{"compound": "KMnSn3O8", "space_group": "Cm", "method": "r2SCAN+U", "effective valence band density of states (300 K) [cm⁻³]": 2.6e+20, "separation of the two highest valence bands in the VBM spin channel [eV]": 2.08, "energy separation between the spin-up and spin-down valence-band maxima [eV]": 2.20}